Calculated properties

Crystal; Case; Method; Remark; Transition level below conduction band (0/-1) [eV]; Transition level below conduction band (-1/-2) [eV]; Transition level above valence band (0/-1) [eV]; Transition level above valence band (-1/-2) [eV]
interstitial O in amorphous In-Ga oxide (In:Ga = 1:2); at a site where it rests at charge 0 as a peroxide ion, with O bonded to Ga at 1.90 Å, Ga at 1.97 Å, and O bonded to In at 2.15 Å, In at 2.26 Å; hybrid DFT (HSE06); "a learned potential made the glass; not checked against measurements, and a related check on crystals missed; a single hole may be bound too weakly; one site in one model"; 0.89; 1.61; 2.07; 1.35